Simulation summary

Task: estimate the r²SCAN result for an α-In2Se3-type single layer of AlGaSSe2 whose five atomic planes run Se, Al, S, Ga, Se from the bottom up (optimized from a polar initial structure, lower metal tetrahedrally and upper metal octahedrally coordinated) (remark: not checked against measurements; the polar form is unstable; another form is lower than the polar one).
Answer: valence band maximum relative to the vacuum above -6.603 eV and conduction band minimum relative to the vacuum above -4.849 eV